CsTlCu2O2 (space group P-4m2) by r2SCAN+U → elastic shear modulus 6 GPa, Young's modulus 16 GPa
Mg2AlSbN4 (space group #31) by r2SCAN → formation energy -0.81 eV per atom
scheelite-type NaIO4, wavelength: 248, thickness: 2000, diameter: 80, bias: 5, gap: HSE06, bands: semilocal by a photodiode's simulation (drift-diffusion, with HSE06's gap and AMSET on r2SCAN's bands) → photodiode cut-off frequency 1.60 GHz, QE at 248 nm 100 %, bandwidth-efficiency product (BEP) 1.60 GHz, photocurrent density at saturation 99.5 A/cm²
NaPbAt3 (space group #44) by r2SCAN+rVV10 → formation energy -0.81 eV per atom
Ti3MoC3 (space group #63) by r2SCAN → root-mean-square Fermi speed ⟨v_F²⟩^(1/2) 3.64 10⁵ m/s, plasma frequency along the a axis 2.64 eV, b-axis plasma energy ħω_p 3.32 eV, unscreened plasma frequency along c 2.81 eV
C40 TaSi2 (space group P6422), (11-20) surface by r2SCAN → surface formation energy 2.28 J/m²
KHg2NbMo2Te3Se3 (space group #157) by r2SCAN+rVV10 → V/N 24.9 Å³/atom
L12 Pd3Sn (space group #221) by r2SCAN → elastic shear modulus 62 GPa, Young's modulus 165 GPa